First-principles data

At the r2SCAN level, tetragonal ZrPt5Al [P4/mmm, No. 123] (remark: metallic, and in good metals electrons carry most of the heat) shows a bulk-to-shear modulus ratio of 2.28, a longitudinal sound velocity of 4.58 km s⁻¹, a sound velocity v_T (shear mode) of 2.41 km s⁻¹, an average elastic wave velocity v_m of 2.70 km s⁻¹, a T_D of 317 K and a minimum lattice thermal conductivity κ_min of 0.82 W m-1 K-1. According to r2SCAN, Ta2NbB4 [Immm] has a real part of the dielectric function at 633 nm of -1.7 and a dielectric loss factor ε″ at 633 nm wavelength of 18. According to r2SCAN, tetragonal Yb(NH2)2 [I41/amd, No. 141] has an unscreened Drude plasma frequency ħω_p of 1.40 eV, a minimum unscreened plasma energy over polarizations of 1.29 eV, a lowest plasmon energy of 0.92 eV, a spectral width of the transmission window above the plasmon of 0.19 eV, a solar absorptivity of the opaque material of 85 % and a T_lum (film thickness 10 nm) of 80 %. According to r2SCAN, monoclinic Ba5SiO4Cl6 [C2/c, No. 15] has an enthalpy of formation of -3.1 eV atom⁻¹. At the r2SCAN level, orthorhombic CdPd2(PO4)2 [Fddd, No. 70] shows an avg. Bader vol. (Cd) of 13.8 Å3, an avg. Bader vol. (Pd) of 17.4 Å3, an avg. Bader vol. (P) of 2.8 Å3 and an avg. Bader vol. (O) of 12.8 Å3. At the r²SCAN+rVV10 level, stannite Cu2ZnSiTe4 shows an incompressibility of 60 GPa. According to r2SCAN, BaPt2Si2 [Fddd] has a DOS at the Fermi level (SOC included) of 0.49 per eV per atom. According to r2SCAN, cubic PdAu7 [Fm-3m, No. 225] has a spectral reflectance R(λ) at 450 nm of 55 %, a spectral reflectance R(λ) at 550 nm of 58 %, a spectral reflectance R(λ) at 633 nm of 67 % and a spectral reflectance R(λ) at 650 nm of 70 %. According to r2SCAN, hexagonal ScTi2B6 [P6/mmm, No. 191] has an incompressibility of 236 GPa. At the r²SCAN+rVV10 shifted to the HSE06 gap level, monoclinic C6H6AgNO4 [P21/c, No. 14] shows a zero-frequency electronic refractive index of 1.88, an optical permittivity ε_opt of 3.52, a n at 589 nm of 1.95, a birefringence in the long-wavelength limit of 0.476, a Δn(589 nm) of 0.562 and an Abbe value of 15. At the r2SCAN level, monoclinic CaAsN [P21/m, No. 11] shows a real part of the dielectric function at 633 nm of 6.6 and a dielectric loss factor ε″ at 633 nm wavelength of 11. At the r2SCAN level, rock-salt ThN [Fm-3m] shows an avg. Bader vol. (Th) of 20.4 Å3 and an avg. Bader vol. (N) of 14.2 Å3. At the r2SCAN level, tetragonal Zr5Pd4Zn [P4/mmm, No. 123] shows a spectral reflectance R(λ) at 450 nm of 39 %, a spectral reflectance R(λ) at 550 nm of 56 %, a spectral reflectance R(λ) at 633 nm of 65 % and a spectral reflectance R(λ) at 650 nm of 66 %. According to r2SCAN, AgAu2Al2 [P-1] has an enthalpy of formation of -0.2 eV atom⁻¹. At the r2SCAN level, orthorhombic Ta5FeRu6 [Immm, No. 71] shows a size of the spin moment per iron atom with spin-orbit interaction included of 2.97 μ_B. According to r²SCAN+rVV10, monoclinic Ba3AuO [C2/m, No. 12] has a number of 5p electrons per barium atom in filled states of 5.9, a band center ε_5p − E_F of occupied Ba states of -14.20 eV, a number of 5d electrons per gold atom in filled states of 9.8, a band center ε_5d − E_F of occupied Au states of -4.50 eV, a number of 2p electrons per oxygen atom in filled states of 5.3 and a band center ε_2p − E_F of occupied O states of -3.88 eV. At the r2SCAN level, tetragonal FrCuF4 [P4/mbm, No. 127] shows a splitting of the top two valence bands of 0.15 eV. According to r²SCAN+rVV10, triclinic C4H10Al3FNO13P3 [P-1, No. 2] has an E above hull of 83 meV atom⁻¹, a cohesive energy E_c of 5.11 eV atom⁻¹ and a crystallographic density D_x of 2.11 g/cm³. According to r²SCAN+rVV10 shifted to the HSE06 gap, FrCuCm2S4 [Cmcm] has a zero-frequency electronic refractive index of 2.49, an optical permittivity ε_opt of 6.19, a n at 589 nm of 2.70, a birefringence in the long-wavelength limit of 0.128, a Δn(589 nm) of 0.195 and a photon energy at which the direct absorption coefficient reaches 1 μm⁻¹ of 2.66 eV. At the r2SCAN level, monoclinic Y8PtZn2 [C2/m, No. 12] shows a number of 4d electrons per yttrium atom in filled states of 2.2, a band center ε_4d − E_F of occupied Y states of -1.44 eV, a number of 5d electrons per platinum atom in filled states of 8.9, a band center ε_5d − E_F of occupied Pt states of -3.80 eV, a number of 3d electrons per zinc atom in filled states of 9.9 and a band center ε_3d − E_F of occupied Zn states of -7.27 eV. At the r2SCAN level, monoclinic Au3In4 [C2/m, No. 12] shows a 400–700 nm absorption cross section per volume of a sphere in water in the small-particle limit of 9.9 μm²/μm³ and a 700–1350 nm absorption cross section per volume of a sphere in water in the small-particle limit of 3.5 μm²/μm³. At the r²SCAN+rVV10 level, monoclinic BaBi2 [C2/m, No. 12] shows a spectral reflectance R(λ) at 450 nm of 45 %, a spectral reflectance R(λ) at 550 nm of 47 %, a spectral reflectance R(λ) at 633 nm of 48 % and a spectral reflectance R(λ) at 650 nm of 48 %. According to r²SCAN+rVV10, SrCdSbBr [R-3m] has a conduction-band effective mass of 0.13 m0. At the r2SCAN level, hexagonal YRh6Ge3Si [P-6m2, No. 187] shows an intraband plasma frequency of 3.19 eV, a v_F,rms of 4.09 ×10⁵ m/s, a ρ·λ of 21.5 ×10⁻¹⁶ Ω m², a min. plasma freq. of 3.09 eV, a largest intraband plasma frequency of 3.37 eV and an electrical resistivity times electron mean free path (ρ·λ) for transport along the best axis of 20.3 ×10⁻¹⁶ Ω m².